DFT results

free-standing (011) slab of polar orthorhombic (Pca21) ZrO2 with 8 cation layers, polar axis c, with 3 NH3 taken up on each face per 38 Å² cell
functional: PBEsol on r2SCAN+rVV10 geometries
remark: not checked against measurements
polymorph energy of the bulk from which the slab was cut, measured from the monoclinic (P21/c) bulk: 52.3 meV per cation

a free-standing (112) film of 8 cation layers cut from tetragonal (P42/nmc) HfO2, indexed on a 3.6 × 3.6 × 5.2 Å cell, bare
functional: one-shot HSE06 on r2SCAN+rVV10 orbitals and geometries
remark: not checked against measurements
polymorph energy of the bulk from which the slab was cut, measured from the monoclinic (P21/c) bulk: 155.5 meV per cation

free-standing (011) slab of polar orthorhombic (Pca21) Hf0.5Zr0.5O2 with 8 cation layers, polar axis c, Hf and Zr in alternate planes, with 1 × (3 O replaced by 2 N) on each face per 37 Å² cell
functional: LDA on r2SCAN+rVV10 geometries
remark: not checked against measurements
polymorph energy of the bulk from which the slab was cut, measured from the monoclinic (P21/c) bulk: 43.3 meV per cation
vacuum-level shift on going from the negatively to the positively polarised face: -0.51 eV